one yttrium atom on free-standing graphene with a six-atom hole (one ring) whose 6 rim atoms are replaced by nitrogen, where it lands
functional: r2SCAN+rVV10
Bader charge of Y: 2.16 e
shortest Y-N distance: 2.41 Å

adsorbate-free Y2O3(111) in the bixbyite structure, surface Y atom (bonded to 5 O, and to Cl of the adsorbate; 1.1 Å below the adsorbate-free surface's top heavy atom) beside reacted MoO2Cl2 (split into ClMoO2 (on O and Y) and Cl (on Y)), coverage 0.52 per nm²
functional: r2SCAN on r2SCAN+rVV10 geometries
remark: other products may be lower
Bader charge of Y (ground state): 2.20 e
Bader charge of Y (with the core hole, counting its charge): 2.49 e